* AsSe$_{2}$ (space group C2/m), atomically thin sheet, 2 layers: HSE06+D3 calculated band gap 1.3 eV